{"compound": "PtKF6", "space_group": "R-3", "system": "(11-20) surface plane, 7.4 Å thick film", "method": "PBEsol", "surface energy [J/m²]": 0.08}